Task: estimate the r²SCAN result for an O atom (bonded to 2 Ga and 1 Zn; 3.10 Å from the defect) at interstitial H (charge -1; as a hydroxyl; nearest metals Ga at 2.4 Å, Zn at 2.6 Å, In at 2.6 Å, Ga at 3.0 Å and Ga at 3.1 Å) in low-density non-crystalline InGaZnO$_{4}$ (mass density 4.75 g/cm³) (remark: not checked against measurements; a learned potential made the glass; metals trap two of the electrons, and in HSE06 such forms are almost never as stable as charge +1; includes a lasting rearrangement of the glass; without the cell's charged background, about 0.2 eV higher per unit of positive charge; with the core hole its sign may differ).
Answer: initial-state chemical shift of the O 1s binding energy from its mean in the defect-free film -0.27 eV and defect-induced initial-state shift in the O 1s binding energy of the same atom 0.24 eV

Task: estimate the r2SCAN+rVV10 result for initially clean α-MoO$_{3}$(010) after 1:2 replacement of oxygen by fluorine (3.1 O nm⁻² replaced) (1.29 nm² cell) (remark: a rebuilt layer, which a real surface needn't reach; from a provisional projection; the slab may be too thin).
Answer: average ICOHP of the F-Mo bonds for added F coordinated to 1 Mo -5.99 eV and mean ICOBI per F–Mo bond, added F with 1 Mo neighbors 0.77

Task: estimate the DLPNO-CCSD(T)/CBS//B3LYP-D4 plus ωB97M-V/SMD solvation result for Si–H bond cleavage in Si(OH)$_{3}$-H by OH⁻ in aqueous solution (3 further explicit waters, etchant at 1 mol/L, an alternative to the lowest path found, associative path) (remark: this method missed its lab check).
Answer: largest free energy barrier at 25 °C measured from the reactants or any preceding minimum 56.9 kJ/mol

Q: What does r2SCAN+rVV10 give for polar orthorhombic (Pca21) ZrO2 with La on 6.25% of the cation sites and compensating vacancies on 1.56% of the O sites (stress-free, one quasi-random Zr30La2O63 cell, uniform polarization reversal with oxygen crossing the cation planes, through Pbcm) (remark: not checked against measurements)?
A: The switching barrier E$_{b}$ is 123.7 meV per formula unit, the relative energy of the reversed state (initial state = 0, dopants not redistributed) is 5.3 meV per formula unit and the P$_{s}$ = ΔP/2 along the c axis is 65.4 μC/cm².

Q: What does r2SCAN-D4/SMD//B3LYP-D4 give for the aqueous cleavage of the Si-O bond of Si(C2H5)(OH)2-OSiH3 (a cluster model of a low-k film or a silane's monolayer) by HF2⁻ (3 further explicit waters, etchant at 1 mol/L, associative path) (remark: this method missed its lab check; a lower path may exist)?
A: The largest free energy barrier at 25 °C measured from the reactants or any preceding minimum is 56.3 kJ/mol and the per-bond log10 TST rate (rate in s⁻¹) for 1 M etchant at T = 25 °C is 2.9.

Q: What does LDA on r2SCAN+rVV10 geometries give for a self-standing TiO$_{2}$(001) film of 6 cationic layers derived from the bulk brookite structure (indexed on a 9.2 × 5.4 × 5.1 Å cell, with 5 HF taken up on each face per 50 Å² cell) (remark: not checked against measurements; these methods wrongly put other TiO2 phases below rutile)?
A: The E$_{rel}$ (refs. bulk P42/mnm rutile and free HF, 0 K) is -379.2 meV per cation and the parent-crystal energy referenced to the bulk P42/mnm rutile phase is -31.7 meV per cation.

Task: estimate the HSE06-D3(BJ)//r2SCAN+rVV10 result for the reaction Ge-H* + Ge2H6 → Ge-GeH2(GeH3)* + H2 on 2×1 reconstruction of the Si$_{0.5}$Ge$_{0.5}$ (100) surface terminated with one hydrogen per dimerized atom (1.22 nm² cell) (remark: not checked against measurements; one random arrangement of the alloy).
Answer: ΔE, separated reactants → adsorbed products -0.80 eV, net reaction energy with reactants and products at infinite separation -0.72 eV and by-product desorption energy 0.07 eV

Q: What does HSE give for La on Hf's site in a stack of monoclinic HfO2(010) between TiN(001) electrodes (10.6 Å from the electrode's outer plane at interface 1, in the monoclinic HfO2, at a site bonded to 7 O, 9.4×10¹³ per cm²) (remark: one site in one model; a hybrid's energy for a metal is a doubtful reference; not checked against measurements)?
A: The defect formation energy (DFE) at the electrode's E$_{F}$, w.r.t. La(dhcp) and Hf(hcp) is 0.68 eV.

Task: estimate the PBE0-D3(BJ) result for the gas-phase reaction AlH2Me → AlHMe + H (remark: not checked against measurements).
Answer: bond dissociation enthalpy, ΔH_298 334.2 kJ/mol and ΔS$_{rxn}$ at 298 K and 1 bar 122 J/(mol K)

Task: estimate the r²SCAN result for Si-site Ir in low quartz (O$_{2}$Si) (net spin 0 μB at charge +1 and 1 μB at charge 0, in a metastable form at charge 0) (remark: such energies were too low in their lab check).
Answer: vertical emission energy for radiative electron capture at charge state +1 3.42 eV, vertical defect-to-conduction-band transition energy, initial charge 0 5.91 eV, E$_{em}$ for hole capture at q = 0 (vertical, if radiative) 0.70 eV and vertical photoionization energy for hole emission from charge state +1 3.19 eV

Q: What does harmonic transition-state theory on RPBE//rev-vdW-DF2 give for the reaction cyclo[CH(SiCl3)CHCHCHCH]* → (Cp)* + SiCl3* on Si-terminated IrSi(011) (axes b < a < c)?
A: The log10 of the forward rate constant in s⁻¹ at 200 °C is -3.2, the log10 of the forward rate constant in s⁻¹ at 300 °C is -0.1, the log10 of the forward rate constant in s⁻¹ at 400 °C is 2.2, the 300 °C reverse rate constant per site at unit coverages, log10(k/s⁻¹) is -3.5 and the base-10 logarithm of the reactive sticking coefficient at 300 °C is -15.6.

Task: estimate the RPBE on rescaled r2SCAN geometries result for a free-standing 0.53 nm thick (001) film of TiSi2 in Cmcm (3 atomic layers, 300 K, current along [100]) (remark: not checked against measurements).
Answer: ballistic conductance per unit width G/W 5.72 G₀/nm, Sharvin conductance per unit cross section G$_{Sh}$/A 0.820 ×10¹⁵ S/m², (G$_{bal}$/A)/(G$_{bal}$/A)_bulk 2.30 and CRTA conductivity divided by the bulk value at identical τ 2.65